DFT results

## Li(110)/LaScO3(100) stack
r2SCAN+rVV10 with HSE06 band edges results
Schottky barrier Φn: 1.21 eV

## interface between TaSn2 and GaAs(001)
r2SCAN with HSE06 band edges results
remark: this method failed its lab check
Schottky barrier Φn: 0.69 eV
Schottky barrier Φp: 0.54 eV

## Mg5Ga2 on Si(001)
r2SCAN with HSE06 band edges results
remark: this method failed its lab check
Schottky barrier Φn: 0.30 eV
Schottky barrier Φp: 0.82 eV

## As_Si at the Ti3SiC2(0001)/4H-SiC(0001) interface, impurity sheet density 3.05×10¹⁴ cm⁻²
DFT-HSE06 results
remark: the cell has a built-in field; a lone dopant may differ; an idealized interface; the same calculation in r2SCAN failed its lab check on Si and Ge
electron Schottky barrier height: 0.62 eV
hole Schottky barrier height: 2.51 eV

## AuSn4(010)/FeSi(100) Schottky contact
r2SCAN+rVV10 with HSE06 band edges results
remark: this method failed a lab check: a barrier's change between two metals on one substrate
Schottky barrier Φn: 0.78 eV
Schottky barrier Φp: 0.67 eV

## interface between YZn12 and α-Ga2O3(0001)
r2SCAN with HSE06 band edges results
remark: this method failed its lab check
Schottky barrier Φn: 0.56 eV
Schottky barrier Φp: 4.06 eV

## interface between PtSn4 and Ga2AsP(110)
r2SCAN with HSE06 band edges results
remark: this method failed its lab check
Schottky barrier Φn: 1.28 eV
Schottky barrier Φp: 0.52 eV

## interface between Bi and Si(110)
r2SCAN with HSE06 band edges results
Schottky barrier Φn: 0.60 eV
Schottky barrier Φp: 0.52 eV